DFT results

compound & system & theory & remark & result \\
\hline
monoclinic hafnium dioxide & $\mathrm{Zr_{Hf}}$–$\mathrm{W_{Hf}}$, charge +1, spin 1/2, about C1 symmetry, nucleus: O with 1 W at 2.09 Å and 3 Hf at 2.19 to 2.31 Å, 2.09 Å from the atom with the most spin & DFT-HSE06 & - & a$_{iso}$(¹⁷O) 0.27 MHz; uniaxial hyperfine constant b of the oxygen-17 nucleus (A∥ = a + 2b) -5.74 MHz; nuclear quadrupole coupling constant of ¹⁷O -2.77 MHz; quadrupolar asymmetry parameter η$_Q$ 0.20; site spin magnetisation (Voronoi-cell integration) 0.041 electrons; PAW-sphere p spin population of the atom 0.014 electrons \\
amorphous InGaZnO4 & Zn atom (bonded to 4 O; 2.97 Å from the defect) at an O vacancy with one H 2.2 Å away (charge -1; as H on metal; the missing O was bonded to 1 Ga and 2 Zn; the metals nearest to the vacant site are Zn at 1.6 Å, Ga at 1.7 Å, Zn at 1.7 Å, Zn at 2.7 Å and Zn at 3.3 Å) & DFT-r2SCAN & such values missed their lab check; a learned potential made the glass; it may ionize in a larger cell; metals trap two of the electrons, and in HSE06 such forms are almost never as stable as charge +1 & C_Q (e²qQ/h) of ⁶⁷Zn 22.2 MHz; η$_Q$ 0.80 \\
densified SiO$_2$ glass & reaction Si-O + HCl → Si-Cl + H-O of one molecule with one Si-O bond, one bond chosen as representative, 1.62 Å long, coordination 4 O at the attacked Si and 2 Si at the leaving O, angle at that O 137° & PBE0-D3(BJ) on r²SCAN+rVV10 geometries & the same calculation in r2SCAN+rVV10 missed its lab check on reaction energies; the glass is a bond-switching model & net reaction energy E$_{rxn}$ (reference: molecule in vacuum and empty glass matrix, negative values favorable) 1.94 eV \\
a-HfO$_2$ on a-InGaZn$_4$O$_7$ & O atom (bonded to 1 Zn at 1.93 Å and 2 Hf at 2.00 to 2.16 Å; 3.5 Å from the defect's centre; 1.2 Å into the amorphous HfO2 from the interface) at an O vacancy (charge +2; 2.0 Å into the amorphous InGaZn4O7 from the interface) in a stack & PBEsol ΔSCF on HSE06 geometries & atoms' shifts narrowly missed their lab check; one small model of the interface; includes a wider rearrangement of the stack; atoms move off their sites & core-level shift (CLS) of O 1s from its mean binding energy inside the pristine (defect-free) amorphous HfO$_2$ 0.42 eV; initial-state part of ΔE$_B$(O 1s) w.r.t. the mean E$_B$ of interior sites in amorphous HfO$_2$ with the defect absent 0.43 eV; screening contribution to the O 1s binding-energy shift with respect to the average inside the a-HfO$_2$ without the defect -0.01 eV \\